- Si(111), with one OH on each top Si atom, reaction O-H* + AlMe3 → O-AlMe2* + CH4 (first ligand exchange), 1.15 nm² cell: rev-vdW-DF2//r²SCAN+rVV10 (remark: r2SCAN+rVV10 missed its lab check on barriers) activation energy Ea measured from the adsorbed state 0.47 eV, ΔETS (vs. separated reactants) -0.62 eV, ΔE‡_rev (adsorbed products → TS) 1.46 eV
- SiO2 (amorphous, free surface OH: 1.4 nm⁻²), etch step (*O)3Si(OH) + HF(g) → (*O)3SiF + H2O(g) (HF replacing OH), at the Si that starts bonded to O at 1.62, O at 1.64, O at 1.64 and O at 1.66 Å, whose 1.62 Å bond breaks, 1.45 nm² cell: HSE06-D3(BJ)//r²SCAN+rVV10 (remark: r2SCAN+rVV10 missed its lab check on barriers; one patch of a glass that a learned potential made; one site of one small amorphous model; other bonds change too; the surface is metastable, as it has a lower form) Ea (from the adsorbed state) 1.28 eV
- bare Si0.5Ge0.5(100) in the p(2×2) buckled-dimer reconstruction, etch step (*Ge)(*GeCl)(*Si)SiCl → (*Ge)(*Si)SiCl2 + *Ge (Cl moving from its neighbour; once the site has reacted with 1 Cl2), 1.22 nm² cell: r²SCAN+rVV10 (remark: this method missed its lab check on barriers; one random arrangement of the alloy) reaction barrier height 1.27 eV, reverse barrier height 0.10 eV
- slab of Ge(111) whose top-layer atoms are each capped with one H, etch step (*Ge)SiBr3 → *GeBr + SiBr2(g) (SiBr2 leaving), 1.25 nm² cell: HSE06-D3(BJ)//r²SCAN+rVV10 with a ωB97M-V cluster correction (remark: r2SCAN+rVV10 missed its lab check on barriers; the saddle may be that of another motion) reaction barrier height 1.75 eV, ΔE‡_rev (adsorbed products → TS) 0.26 eV, effective activation energy Ea,eff (largest rise from any state to any subsequent state, desorption included) 1.98 eV
- (0001)-oriented beta-Si3N4 with surface concentrations of 6.0 NH2/nm2 and 6.0 NH/nm2, reaction N-H* + AlMe2Cl → N-AlMe2* + HCl (first ligand exchange), 1.50 nm² cell: HSE06-D3(BJ)//r²SCAN+rVV10 with a ωB97M-V cluster correction (remark: r2SCAN+rVV10 missed its lab check on barriers; the saddle may be that of another motion) activation energy Ea measured from the adsorbed state 1.83 eV, ΔETS (vs. separated reactants) -0.03 eV, reverse reaction barrier, measured from an intermediate 0.26 eV, overall ΔE‡ including the desorption step (greatest rise from any state to any that follows it) 2.05 eV
- GaN(0001) with three F for every four top Ga atoms, ligand transfer F* + SiCl4 → Cl* + SiFCl3, which hands Cl to a top Ga atom (originally bonded to 3 N and 3 F), 1.40 nm² cell: ωB97M-V//r²SCAN+rVV10 (remark: r2SCAN+rVV10 missed its lab check on barriers; a higher saddle may lie on the way; a lower path may exist; other bonds change too; the polar slab has an unscreened field) Ea from the adsorbed state 0.15 eV, ΔETS (relative to the separated reactants) -0.85 eV, barrier for the reverse step, starting from the adsorbed products 1.01 eV, Ea,overall (largest rise from any state to a later one, incl. desorption) 1.02 eV
- fluorinated (-111) facet of m-HfO2 carrying 18.3 F per square nanometre, ligand transfer F* + CCl4 → Cl* + CFCl3, which hands Cl to a top Hf atom (originally bonded to 5 F and 3 O), 1.31 nm² cell: rev-vdW-DF2//r²SCAN+rVV10 (remark: r2SCAN+rVV10 missed its lab check on barriers; a lower path may exist; the starting site has a lower form; the surface is metastable, as it has a lower form) Ea from the adsorbed state 1.10 eV, ΔETS (relative to the separated reactants) 0.75 eV, barrier for the reverse step, starting from the adsorbed products 0.10 eV
- fluorinated α-Al2O3(0001), with 10.2 F per nm², ligand transfer F* + AlH(CH3)2 → H* + AlF(CH3)2, which hands H to a top Al atom (originally bonded to 2 O and 2 F), 1.37 nm² cell: HSE06-D3(BJ)//r²SCAN+rVV10 (remark: r2SCAN+rVV10 missed its lab check on barriers; a higher saddle may lie on the way; a lower path may exist; the saddle may be that of another motion; the starting site has a lower form) Ea from the adsorbed state 0.28 eV, ΔETS (relative to the separated reactants) -1.57 eV, barrier for the reverse step, starting from the adsorbed products 0.58 eV, Ea,overall (largest rise from any state to a later one, incl. desorption) 1.92 eV